{"compound": "AgP3Se6", "space_group": "C2", "method": "r2SCAN+rVV10", "effective mass of electrons in the layer plane [m₀]": 0.62, "conduction-band density-of-states effective mass [m₀]": 1.1, "effective density of states in the conduction band at 300 K [per cm³]": 2.7e+19, "gap to the next-higher conduction band [eV]": 0.40, "m_h* [m₀]": 0.69, "m_h* (∥ layers) [m₀]": 0.98}